Task: estimate the r2SCAN+rVV10 result for C₂H₆ on CH₃-terminated Si(111), all top-layer Si dangling bonds capped by CH₃ (non-dissociative adsorption, θ = 0.87 nm⁻²).
Answer: smallest interatomic distance between non-bonded adsorbate H and surface H atoms 2.45 angstrom, largest change in C-H bond length on adsorption 0.001 angstrom and largest change in C-C bond length on adsorption 0.000 angstrom

Task: estimate the r2SCAN+rVV10 result for Pt(MeCp)Me3 adsorbed on TiN(111), with a full layer of NH in the places of the next N (coverage 1.08 per nm², intact) (remark: an idealized termination).
Answer: smallest interatomic distance between non-bonded adsorbate H and surface H atoms 2.02 angstrom

Q: What does r2SCAN+rVV10 give for CoCp2 adsorbed on β-Si3N4(0001) with 6.0 F and 6.0 NH per nm² (coverage 0.67 per nm², intact)?
A: The smallest interatomic distance between non-bonded adsorbate H and surface H atoms is 2.01 angstrom, the largest change in Co-C bond length on adsorption is -0.052 angstrom and the largest change in C-C bond length on adsorption is -0.026 angstrom.

Task: estimate the r2SCAN+rVV10 result for hexane adsorbed on hydroxylated α-Al2O3(0001), with 15.3 bridging OH per nm² (coverage 0.73 per nm², intact).
Answer: smallest interatomic distance between non-bonded adsorbate H and surface H atoms 1.91 angstrom

Q: What does r2SCAN+rVV10 give for SiH3(NMe2) adsorbed on 4H-SiC(0001), with one H on each top Si atom (non-dissociative adsorption, θ = 1.02 nm⁻²)?
A: The smallest interatomic distance between non-bonded adsorbate H and surface H atoms is 2.37 angstrom.

Task: estimate the r2SCAN+rVV10 result for SiH2Me2 adsorbed on α-cristobalite SiO2(101) with 4.9 single silanols per nm² (non-dissociative adsorption, θ = 0.61 nm⁻²).
Answer: smallest interatomic distance between non-bonded adsorbate H and surface H atoms 1.72 angstrom and largest change in Si-H bond length on adsorption 0.014 angstrom